{"compound": "Ni-Ag compound Ni7Ag2", "space_group": "P-62m, #189", "method": "BLYP", "density of states within about 0.2 eV of the Fermi level [states/eV per atom]": 1.700, "spin polarisation near the Fermi level [%]": -80.65, "largest spin moment on one atom [μB]": 0.734}